First-principles data

AlB2N3 [Cm] was studied in r2SCAN+rVV10, where its shortest B nearest-neighbour distance equals 1.474 Å and its maximum distance from B to its first-shell neighbors equals 1.483 Å.